Computed values

With r2SCAN+rVV10, we obtain for the (001) face of LiOH (anhydrous lithium hydroxide) in P4/nmm, tetragonal an ionization energy of 5.22 eV.

With r²SCAN, we obtain for the (10$\bar{1}$2) face of NaRhTe$_2$ in P$\bar{3}$m1, trigonal an ionization energy of 4.34 eV.

With r2SCAN+rVV10, we obtain for the (010) face of HgZn$_2$Te$_3$ in Cc, monoclinic an ionization energy of 5.30 eV.

Calculations on the (001) face of RbLa(SeO$_3$)$_2$ in C2/c, monoclinic with r2SCAN+rVV10 yield an ionization energy of 6.77 eV.

Calculations on the (001) face of Sr$_3$Al$_2$O$_6$ (tristrontium aluminate) in I4/mmm, tetragonal with r²SCAN yield an ionization energy of 3.66 eV.

Calculations on the (100) surface of bismuthinite (Bi2S3) in Pnma with r2SCAN+rVV10 yield an ionization energy of 5.79 eV.

With r²SCAN, we obtain for the (31-1) surface of BaAl4O7 in C2/c an ionization energy of 6.54 eV.

Calculations on the (131) face of Li$_2$PbO$_3$ (lithium metaplumbate) in C2/c, monoclinic with r²SCAN yield an ionization energy of 5.94 eV.